First-principles data

| Crystal | Symmetry | System | Method | Remark | Result |
|---|---|---|---|---|---|
| CaF2-type CoSi₂ | - | +1% biaxial strain in the (111) plane | GFN1-xTB (tight binding) | - | ΔE vs. the undeformed cell 2.057 meV atom⁻¹; average of the two in-plane principal stresses (tension taken as positive) 2.305 GPa |
| monoclinic WO₃ | P2₁/c | +3% uniaxial strain along [010], other dimensions held | PBEsol | - | ΔE vs. the undeformed cell 3.677 meV atom⁻¹; σ_uniaxial (tensile > 0) 3.327 GPa |
| SnIn | P4/mmm | +2% uniaxial strain along [100], other dimensions held | LDA | doubtful | ΔE vs. the undeformed cell 3.134 meV atom⁻¹ |
| GaAlIn₂S₄ | Cm | +1% biaxial strain in the (010) plane, other dimensions held | r2SCAN+SOC | - | ΔE vs. the undeformed cell 1.208 meV atom⁻¹; average of the two in-plane principal stresses (tension taken as positive) 0.785 GPa |
| Al₂La₆O | Fm3̄m | +1.5% uniaxial strain along [110] | MACE-MPA-0 (machine-learned potential) | - | ΔE vs. the undeformed cell 1.033 meV atom⁻¹; σ_uniaxial (tensile > 0) 0.775 GPa |
| D022 Pd₃Ta | I4/mmm | -1.5% biaxial strain in the (001) plane | CHGNet 0.3.0 (machine-learned potential) | - | ΔE vs. the undeformed cell 2.845 meV atom⁻¹; average of the two in-plane principal stresses (tension taken as positive) -2.317 GPa |
| InK₄I₃Br₂ | C2/m | +1% uniaxial strain along [010] | r²SCAN | - | ΔE vs. the undeformed cell 0.404 meV atom⁻¹; σ_uniaxial (tensile > 0) 0.308 GPa |
| Mg3ZnO4 | Cmmm | -2% biaxial strain in the (001) plane | PET-MAD-S 1.6 (machine-learned potential) | - | ΔE vs. the undeformed cell 9.115 meV atom⁻¹; average of the two in-plane principal stresses (tension taken as positive) -8.003 GPa |
| ordered AlP₀.₈Sb₀.₂ | R3m | +1% biaxial strain in the (0001) plane | PET-OMAD-S (machine-learned potential) | - | ΔE vs. the undeformed cell 2.058 meV atom⁻¹; average of the two in-plane principal stresses (tension taken as positive) 1.469 GPa |
| inverse spinel Fe₃O₄ | - | +3% uniaxial strain along [001], other dimensions held | SevenNet-0 (machine-learned potential) | - | ΔE vs. the undeformed cell 4.302 meV atom⁻¹; σ_uniaxial (tensile > 0) 4.232 GPa |
| K3Sc3Se2STe3 | Cm | -0.8% uniaxial strain along [100] | PET-OMat-S (machine-learned potential) | - | ΔE vs. the undeformed cell 0.341 meV atom⁻¹; σ_uniaxial (tensile > 0) -0.462 GPa |
| NbYN₂ | P6₃/mmc | +3% biaxial strain in the (0001) plane | optB86b-vdW | - | ΔE vs. the undeformed cell 32.44 meV atom⁻¹; average of the two in-plane principal stresses (tension taken as positive) 13.95 GPa |
| SbSO | I4/mmm | -1% uniaxial strain along [110] | PET-MAD-S 1.6 (machine-learned potential) | - | ΔE vs. the undeformed cell 1.076 meV atom⁻¹; σ_uniaxial (tensile > 0) -1.907 GPa |
| rock-salt CaO | Fm-3m | +3.6% shear strain between [110] and [001] | r2SCAN+D4 | - | ΔE vs. the undeformed cell 4.415 meV atom⁻¹; shear stress σs 2.872 GPa |
| chalcopyrite GaAgS₂ | - | +2.4% uniaxial strain along [110] | AM05 | - | ΔE vs. the undeformed cell 2.556 meV atom⁻¹; σ_uniaxial (tensile > 0) 1.640 GPa |
| ScCa2BiO6 | R3 | +3.38% shear strain between [0001] and [11-20] | PBEsol | - | ΔE vs. the undeformed cell 3.251 meV atom⁻¹; shear stress σs 2.340 GPa |